r²SCAN run on SrCaSn in Pnma finished: heat of formation = -0.81 eV atom⁻¹
r²SCAN run on TaO(AsO4) in Pca21 finished: heat of formation = -2.23 eV atom⁻¹
r2SCAN+rVV10 run on BaMgZnI6 in Pc finished: heat of formation = -1.26 eV atom⁻¹
r2SCAN+rVV10 run on tetragonal CsPt₅GaTe₂ in P4/mmm, #123 finished: heat of formation = -0.49 eV atom⁻¹